[DFT (r2SCAN)] InGaZnO₄ (amorphous), Ga atom (neighbours O at 1.83, 1.87, 1.88 and 1.92 Å; nearest metal Zn at 2.89 Å; 2.22 Å from the defect) at an O vacancy (charge +2; the missing O was bonded to 2 In and 2 Ga; nearest metals Ga at 2.2 Å, In at 2.3 Å, Ga at 2.3 Å, In at 2.7 Å and Zn at 3.0 Å) (remark: not checked against measurements; a learned potential made the glass; includes a lasting rearrangement of the glass; without the cell's charged background, about 0.2 eV higher per unit of positive charge; with the core hole its sign may differ): initial-state ΔBE(Ga 1s) vs. the Ga mean in the defect-free film = 0.92 eV, Ga 1s binding energy shift without final-state effects, relative to the same atom in the absence of the defect = 1.02 eV